Simulation summary

Within LAK with a full core hole on r2SCAN geometries, an O atom (neighbours In at 2.10 Å (which has 6 O), In at 2.19 Å (6 O), In at 2.26 Å (6 O), In at 2.37 Å (6 O)) in amorphous In-Ga-Zn oxide (In:Ga:Zn = 10:1:1) (defect-free, quenched sample 1, 1 eV broadening, energy scale calibrated to ZnO's measured peak) (remark: such values missed their lab check; a learned potential made the glass) is found to have an onset of the O K-edge absorption (where the cross-section reaches 0.25 Mb) of 531.46 eV, a centroid of the O K-edge absorption (over 528 to 548 eV) of 537.94 eV, a peak energy of the O K-edge absorption (1st of 2 peaks) of 533.4 eV and a peak energy of the O K-edge absorption (2nd of 2 peaks) of 538.0 eV.

Within r2SCAN with a full core hole, an O atom (neighbours Ga at 1.87 Å (which has 4 O), Zn at 1.90 Å (4 O), In at 2.10 Å (5 O)) in amorphous InGaZnO4 (defect-free, quenched sample 2, 1 eV broadening, energy scale calibrated to ZnO's measured peak) (remark: such values missed their lab check; a learned potential made the glass) is found to have an onset of the O K-edge absorption (where the cross-section reaches 0.25 Mb) of 531.92 eV, a centroid of the O K-edge absorption (over 528 to 548 eV) of 538.62 eV, a peak energy of the O K-edge absorption (1st of 3 peaks) of 533.3 eV, a peak energy of the O K-edge absorption (2nd of 3 peaks) of 534.8 eV and a peak energy of the O K-edge absorption (3rd of 3 peaks) of 538.0 eV.

Within LAK with a full core hole on r2SCAN geometries, an O atom (neighbours In at 2.03 Å (which has 4 O), In at 2.14 Å (4 O), In at 2.17 Å (6 O); 2.0 Å from the defect) at an O vacancy (charge +2; the missing O was bonded to 4 In; nearest metals In at 2.2 Å, In at 2.2 Å, In at 2.7 Å, In at 3.4 Å and In at 3.7 Å) in amorphous indium gallium zinc oxide with an atomic ratio of In:Ga:Zn = 4:1:1 (broadening of 1 eV, energy axis shifted so the ZnO peak matches experiment) (remark: such values missed their lab check; a learned potential made the glass; includes a lasting rearrangement of the glass) is found to have an onset of the O K-edge absorption (where the cross-section reaches 0.25 Mb) of 531.04 eV, a centroid of the O K-edge absorption (over 528 to 548 eV) of 537.93 eV, a peak energy of the O K-edge absorption (1st of 2 peaks) of 532.9 eV and a peak energy of the O K-edge absorption (2nd of 2 peaks) of 540.4 eV.

An O atom (neighbours Ga at 1.85 Å (which has 4 O), In at 2.24 Å (6 O), In at 2.25 Å (5 O)) in amorphous indium gallium oxide with an atomic In:Ga ratio of 3:1 (no defects, quench #3, broadening = 1 eV, energy calibrated to expt. ZnO peak) was studied in r2SCAN with a full core hole (remark: such values missed their lab check; a learned potential made the glass), where its onset of the O K-edge absorption (where the cross-section reaches 0.25 Mb) equals 531.67 eV, its centroid of the O K-edge absorption (over 528 to 548 eV) equals 538.29 eV, its peak energy of the O K-edge absorption (1st of 2 peaks) equals 533.2 eV and its peak energy of the O K-edge absorption (2nd of 2 peaks) equals 536.6 eV.

An O atom (neighbours Ga at 1.83 Å (which has 4 O), Zn at 1.88 Å (4 O), In at 2.02 Å (5 O)) in amorphous indium gallium zinc oxide with an atomic ratio of In:Ga:Zn = 4:2:3 (no defects, quench #2, broadening = 1 eV, energy calibrated to expt. ZnO peak) was studied in r2SCAN with a full core hole (remark: such values missed their lab check; a learned potential made the glass), where its onset of the O K-edge absorption (where the cross-section reaches 0.25 Mb) equals 532.00 eV, its centroid of the O K-edge absorption (over 528 to 548 eV) equals 538.84 eV, its peak energy of the O K-edge absorption (1st of 2 peaks) equals 536.3 eV and its peak energy of the O K-edge absorption (2nd of 2 peaks) equals 545.0 eV.

Within r2SCAN with half a core hole, an O atom (neighbours In at 2.06 Å (which has 5 O), In at 2.07 Å (6 O), In at 2.12 Å (6 O)) in amorphous In2O3 (defect-free, quenched sample 4, 1 eV broadening, energy scale calibrated to ZnO's measured peak) (remark: such values missed their lab check; a learned potential made the glass) is found to have an onset of the O K-edge absorption (where the cross-section reaches 0.25 Mb) of 531.22 eV, a centroid of the O K-edge absorption (over 528 to 548 eV) of 538.31 eV, a peak energy of the O K-edge absorption (1st of 2 peaks) of 533.5 eV and a peak energy of the O K-edge absorption (2nd of 2 peaks) of 538.1 eV.

An O atom (neighbours Zn at 1.93 Å (which has 4 O), Zn at 1.96 Å (4 O), Zn at 2.03 Å (5 O), In at 2.21 Å (5 O)) in amorphous indium gallium zinc oxide with an atomic ratio of In:Ga:Zn = 1:3:6 (no defects, quench #3, broadening = 1 eV, energy calibrated to expt. ZnO peak) was studied in r2SCAN with a full core hole (remark: such values missed their lab check; a learned potential made the glass), where its onset of the O K-edge absorption (where the cross-section reaches 0.25 Mb) equals 532.11 eV, its centroid of the O K-edge absorption (over 528 to 548 eV) equals 538.71 eV, its peak energy of the O K-edge absorption (1st of 3 peaks) equals 534.0 eV, its peak energy of the O K-edge absorption (2nd of 3 peaks) equals 538.9 eV and its peak energy of the O K-edge absorption (3rd of 3 peaks) equals 542.7 eV.

Within r2SCAN with a full core hole, an O atom (neighbours In at 2.08 Å (which has 5 O), Zn at 2.12 Å (5 O), Zn at 2.15 Å (4 O), In at 2.21 Å (5 O); 2.87 Å from the defect) at an O vacancy (charge +2; the missing O was bonded to 2 In and 2 Zn; nearest metals In at 1.6 Å, Zn at 2.8 Å, In at 2.8 Å, Zn at 3.2 Å and Zn at 3.2 Å) in amorphous indium zinc oxide with an atomic In:Zn ratio of 1:3 (broadening of 1 eV, energy axis shifted so the ZnO peak matches experiment) (remark: such values missed their lab check; a learned potential made the glass; includes a lasting rearrangement of the glass) is found to have an onset of the O K-edge absorption (where the cross-section reaches 0.25 Mb) of 531.20 eV, a centroid of the O K-edge absorption (over 528 to 548 eV) of 538.10 eV, a peak energy of the O K-edge absorption (1st of 3 peaks) of 532.6 eV, a peak energy of the O K-edge absorption (2nd of 3 peaks) of 534.8 eV and a peak energy of the O K-edge absorption (3rd of 3 peaks) of 538.2 eV.

An O atom (of a hydroxyl; neighbours Zn at 1.94 Å (which has 4 O), Zn at 2.22 Å (5 O), In at 2.26 Å (6 O); H at 0.991 Å; 0.99 Å from the defect) at interstitial H (charge +1; as a hydroxyl; nearest metals Zn at 2.2 Å, Zn at 2.3 Å, Zn at 2.4 Å, In at 2.8 Å and In at 2.9 Å) in amorphous In-Ga-Zn oxide (In:Ga:Zn = 5:1:6) (1 eV broadening, energy scale calibrated to ZnO's measured peak) was studied in LAK with a full core hole on r2SCAN geometries (remark: such values missed their lab check; a learned potential made the glass), where its onset of the O K-edge absorption (where the cross-section reaches 0.25 Mb) equals 533.51 eV, its centroid of the O K-edge absorption (over 528 to 548 eV) equals 539.35 eV, its peak energy of the O K-edge absorption (1st of 2 peaks) equals 538.3 eV and its peak energy of the O K-edge absorption (2nd of 2 peaks) equals 544.0 eV.

An O atom (neighbours In at 2.06 Å (which has 5 O), In at 2.08 Å (6 O), In at 2.10 Å (6 O)) in amorphous indium gallium zinc oxide with an atomic ratio of In:Ga:Zn = 3:1:2 (defect-free melt-quenched model 4, after rearrangement to a lower-energy configuration, 1 eV broadening, energies calibrated against the measured peak of ZnO) was studied in r2SCAN with half a core hole (remark: such values missed their lab check; a learned potential made the glass), where its onset of the O K-edge absorption (where the cross-section reaches 0.25 Mb) equals 530.89 eV, its centroid of the O K-edge absorption (over 528 to 548 eV) equals 538.50 eV, its peak energy of the O K-edge absorption (1st of 3 peaks) equals 533.3 eV, its peak energy of the O K-edge absorption (2nd of 3 peaks) equals 537.3 eV and its peak energy of the O K-edge absorption (3rd of 3 peaks) equals 540.0 eV.

Within r2SCAN with a full core hole, an O atom (neighbours Ga at 1.89 Å (which has 4 O), Zn at 2.03 Å (4 O), Ga at 2.15 Å (5 O), In at 2.17 Å (5 O)) in amorphous indium gallium zinc oxide with an atomic ratio of In:Ga:Zn = 1:1:4 (no defects, quench #3, broadening = 1 eV, energy calibrated to expt. ZnO peak) (remark: such values missed their lab check; a learned potential made the glass) is found to have an onset of the O K-edge absorption (where the cross-section reaches 0.25 Mb) of 532.32 eV, a centroid of the O K-edge absorption (over 528 to 548 eV) of 538.72 eV, a peak energy of the O K-edge absorption (1st of 4 peaks) of 534.7 eV, a peak energy of the O K-edge absorption (2nd of 4 peaks) of 536.4 eV, a peak energy of the O K-edge absorption (3rd of 4 peaks) of 540.0 eV and a peak energy of the O K-edge absorption (4th of 4 peaks) of 544.3 eV.

An O atom (neighbours Zn at 1.93 Å (which has 4 O), Zn at 1.94 Å (4 O), Zn at 1.97 Å (4 O)) in amorphous In-Zn oxide (In:Zn = 1:1) (defect-free, quenched sample 1, 1 eV broadening, energy scale calibrated to ZnO's measured peak) was studied in r2SCAN with half a core hole (remark: such values missed their lab check; a learned potential made the glass), where its onset of the O K-edge absorption (where the cross-section reaches 0.25 Mb) equals 531.50 eV, its centroid of the O K-edge absorption (over 528 to 548 eV) equals 538.57 eV, its peak energy of the O K-edge absorption (1st of 3 peaks) equals 533.9 eV, its peak energy of the O K-edge absorption (2nd of 3 peaks) equals 537.5 eV and its peak energy of the O K-edge absorption (3rd of 3 peaks) equals 542.6 eV.

An O atom (of a hydroxyl; neighbours Zn at 1.94 Å (which has 4 O), Ga at 1.96 Å (5 O), Zn at 2.23 Å (5 O); H at 0.978 Å; 0.98 Å from the defect) at interstitial H (charge +1; as a hydroxyl; nearest metals Ga at 2.3 Å, Zn at 2.4 Å, Ga at 2.5 Å, Zn at 2.7 Å and Ga at 2.9 Å) in amorphous In-Ga-Zn oxide (In:Ga:Zn = 1:2:1) (1 eV broadening, energy scale calibrated to ZnO's measured peak) was studied in r2SCAN with half a core hole (remark: such values missed their lab check; a learned potential made the glass), where its onset of the O K-edge absorption (where the cross-section reaches 0.25 Mb) equals 534.55 eV, its centroid of the O K-edge absorption (over 528 to 548 eV) equals 540.34 eV, its peak energy of the O K-edge absorption (1st of 2 peaks) equals 538.3 eV and its peak energy of the O K-edge absorption (2nd of 2 peaks) equals 544.0 eV.

An O atom (neighbours Ga at 1.96 Å (which has 4 O), In at 2.12 Å (5 O), Zn at 2.13 Å (4 O), In at 2.16 Å (5 O)) in amorphous indium gallium zinc oxide with an atomic ratio of In:Ga:Zn = 2:1:1 (no defects, quench #2, broadening = 1 eV, energy calibrated to expt. ZnO peak) was studied in LAK with a full core hole on r2SCAN geometries (remark: such values missed their lab check; a learned potential made the glass), where its onset of the O K-edge absorption (where the cross-section reaches 0.25 Mb) equals 532.02 eV, its centroid of the O K-edge absorption (over 528 to 548 eV) equals 538.47 eV, its peak energy of the O K-edge absorption (1st of 3 peaks) equals 534.3 eV, its peak energy of the O K-edge absorption (2nd of 3 peaks) equals 536.7 eV and its peak energy of the O K-edge absorption (3rd of 3 peaks) equals 544.2 eV.

An O atom (neighbours Zn at 1.93 Å (which has 4 O), In at 2.07 Å (4 O), Zn at 2.14 Å (5 O), In at 2.55 Å (5 O)) in amorphous In-Ga-Zn oxide (In:Ga:Zn = 2:1:2) (defect-free, quenched sample 1, rearranged to a lower form, 1 eV broadening, energy scale calibrated to ZnO's measured peak) was studied in r2SCAN with a full core hole (remark: such values missed their lab check; a learned potential made the glass), where its onset of the O K-edge absorption (where the cross-section reaches 0.25 Mb) equals 531.36 eV, its centroid of the O K-edge absorption (over 528 to 548 eV) equals 538.04 eV, its peak energy of the O K-edge absorption (1st of 3 peaks) equals 533.1 eV, its peak energy of the O K-edge absorption (2nd of 3 peaks) equals 537.3 eV and its peak energy of the O K-edge absorption (3rd of 3 peaks) equals 543.6 eV.